## transition state of the gas-phase reaction HfCl4 + Si(OH)3(Si(OH)3) → Hf(Si(OH)3)Cl3 + SiCl(OH)3, singlet path; second reactant: a molecular model of an oxygen vacancy, which is an Si-Si bond; surface modeled: silica
ωB97X-D3(BJ) results
remark: another of the model's groups binds in the highest saddle, which may lie too low
magnitude of ν_imag: 37 1/cm
Hf–O distance for the extra bond between the two reactants: 2.28 Å
bond order (Mayer) of the additional Hf···O bonding interaction between the reactants: 0.36
q_Hirshfeld (first reactant fragment): -0.27 e

## amorphous InGaZnO4 of low density (5.53 g/cm³), O atom (neighbours Ga at 1.91 Å (which has 4 O), Zn at 1.98 Å (4 O), Zn at 2.12 Å (4 O), Zn at 2.13 Å (5 O); 2.46 Å from the defect) at an O vacancy (charge +2; the missing O was bonded to 1 In, 1 Ga and 2 Zn; nearest metals Zn at 1.5 Å, Ga at 2.3 Å, In at 2.4 Å, Ga at 3.2 Å and Zn at 3.3 Å)
r²SCAN results
remark: such values missed their lab check; a learned potential made the glass
C_Q(¹⁷O): -2.30 MHz
electric field gradient asymmetry parameter: 0.48

## adsorbate-free cubic-phase TaN(100) with structural distortion, Zn atom (bonded to 2 C, and to N and 2 Ta of the surface) of intact adsorbed ZnEt2, 0.65 nm⁻² coverage
PBEsol ΔSCF on r2SCAN+rVV10 geometries results
remark: its lab check passed, but had no case like this; the thin slab distorts; the surface is metastable, as it has a lower form; the slab is probably too thin, so it may be 0.4 eV off; its calibration, in a metal, may not carry over
BE(Zn 2p3/2) relative to the Fermi edge with single-line experimental calibration: 1022.33 eV

## OH/4H-SiC(0001) (1 ML, Si on-top sites), band of the bend of OH bonded to Si (9 modes per cell) at the reacting site before the step O-H* + MoO2Cl2 → O-MoO2Cl* + HCl, simulation cell of 1.0 nm²
GGA-PBEsol results
remark: not checked against measurements; an idealized termination; rough, from few k-points
IR band intensity per simulation cell (sum over both field directions parallel to the surface): 1500 km/mol

## bilayer of a-Al2O3 on top of a-InGa3Zn2O8, added O atom (bonded to 1 Ga at 1.89 Å, 1 Zn at 2.02 Å and 2 In at 2.20 to 2.36 Å; 6.4 Å into the amorphous InGa3Zn2O8 from the interface) at interstitial O (charge 0; 6.4 Å into the amorphous InGa3Zn2O8 from the interface) in a stack
r2SCAN ΔSCF on HSE06 geometries results
remark: atoms' shifts narrowly missed their lab check; one small model of the interface; includes a wider rearrangement of the stack; atoms move off their sites
O 1s chemical shift from the average binding energy in the bulk-like region of the amorphous InGa3Zn2O8 in the absence of the defect: -0.08 eV

## gas-phase dissociative electron attachment e⁻ + Ni(OH)(iPr-amd) → Ni(OH) + iPr-amd⁻, iPr-amd: N,N'-diisopropylacetamidinato
PBE0-D3(BJ)//ωB97X-D3(BJ) results
remark: not checked against measurements
0 K thermochemical threshold energy: 1.98 eV

## hydroxylated (101) face of α-cristobalite (SiO2) bearing 4.9 Q³ silanols per nm², etch step (*O)3SiBr + HF(g) → (*O)3SiF + HBr(g) (HF replacing Br), in-plane cell area of 1.63 nm²
RPBE//r2SCAN+rVV10 results
remark: not checked against measurements
reactant adsorption energy (negative if bound): -0.31 eV

## clean Co(0001) surface, surface Co atom (bonded to 9 Co, and to Si and I of the adsorbate; 0.1 Å above the adsorbate-free surface's top heavy atom; one of 2 alike) beside reacted SiI4 (split into Si (on Co) and 4 × I (on Co)), 1.19 nm⁻² coverage
r2SCAN ΔSCF on r2SCAN+rVV10 geometries results
remark: its lab check passed, but had no case like this; its calibration, in a metal, may not carry over; other products may be lower; about the mean of a spin-split line
BE(Co 2p3/2) relative to the Fermi edge with single-line experimental calibration: 778.30 eV